When Cr (Im-3m) is measured, the mean surface energy is 2.3 J/m² (at the melting point). With MACE-MPA-0 (machine-learned potential), we obtain for a (001)-oriented surface of Cr (elemental chromium) (space group No. 229) (9.8 Å thin film) a γ_surf of 3.44 J/m^2.
With DFT (PBE), we obtain for Va_In× in CuPt-type In₀.₅Al₀.₅P (28-atom simulation cell) (remark: doubtful: the moment doesn't fit the electron count, so bands are partly filled on this k-mesh) a M_tot per cell of 1.195 μ_B and a maximum local spin moment of 0.322 μ_B.
Calculations on LaIrSi3 (space group I4mm) with BLYP yield an average DOS within approximately ±0.4 eV of the Fermi level of 0.315 states/eV per atom.
With MACE-MPA-0+D3(BJ) (machine-learned potential), we obtain for the (001) surface of orthorhombic InS (space group Pnnm) (3.9 Å film) a γ_surf of 0.29 J/m^2.
With DFT (PBE), we obtain for MnReS4 (space group P-1) a calculated lowest direct bandgap of 0.705 eV.
With DFT (PBEsol), we obtain for a (111) film of Ni (nickel) (thickness ~10 Å, Fe replacing the outermost Ni atoms) a magnetization M of 1.36 μB per atom.
Calculations on Ni_Mn in MnTiO₃ (manganese metatitanate) (space group No. 161) (substitution level 1/8) with DFT (PBEsol) yield a cell parameter a of 5.079 Å, a length of lattice vector c of 13.84 Å, an average distance from the impurity site to the 6 nearest atoms of 2.068 Å and a relative change in volume per atom of -0.797 %.
As measured, bulk MgTe (phase not stated) has a band gap of 3.6 eV. With HSE06@PBE, we obtain for a (10-10)-oriented surface of MgTe (magnesium telluride) (space group No. 181) (6.5 Å thin film) a calculated band gap of 2.68 eV.
With DFT (PBE), we obtain for Va_Al× in NiAl (nickel monoaluminide) (space group No. 166) (+1.6% equibiaxial strain in (0001) ∥ cubic {111}, supercell size: 32 atoms) a mean outward displacement of first-shell atoms from the defect site of -0.025 Å and a max. displacement of host atoms of 0.061 Å.
With DFT (PBE), we obtain for Y_La in LaRu₃B₂ (space group No. 191) (x_Y = 16.7%) a cell parameter a of 5.587 Å, a length of lattice vector c of 3.028 Å, an average distance from the impurity site to the 20 nearest atoms of 3.154 Å and a relative change in volume per atom of -0.540 %.
With DFT (PBE), we obtain for TaSi2 (space group P3112) an average DOS within approximately ±0.4 eV of the Fermi level of 0.304 states/eV per atom.
With DFT (PBEsol), we obtain for Ti2IrPdSi4 (space group Pm) an average DOS within approximately ±0.4 eV of the Fermi level of 0.473 states/eV per atom.
With r2SCAN meta-GGA, we obtain for N_C in alpha-Ti₃C₂Si (x_N = 8.33%) a cell parameter a of 3.063 Å, a length of lattice vector c of 17.68 Å, an average distance from the impurity site to the 6 nearest atoms of 2.128 Å and a relative change in volume per atom of -0.573 %.
With DFT (PBEsol), we obtain for Cs_Ba in HgBa₂CuO₄ (space group No. 123) (substitution level 1/8) a cell parameter a of 3.841 Å, a length of lattice vector c of 9.701 Å, an average distance from the impurity site to the 8 nearest atoms of 3.010 Å and a relative change in volume per atom of 0.070 %.
Calculations on the HfZrTiN₃ (010) surface (space group No. 44) (4.5 Å thin film) with DFT (PBEsol) (remark: doubtful: it includes the strain energy of another functional's geometry) yield a γ_surf of 1.67 J/m^2.
Calculations on AgIr₃ (space group No. 221) with r2SCAN meta-GGA (remark: doubtful: it includes the strain energy of another functional's geometry) yield an enthalpy of mixing ΔH_mix with respect to pure Fm-3m iridium and Fm-3m silver of 492.6 meV/atom.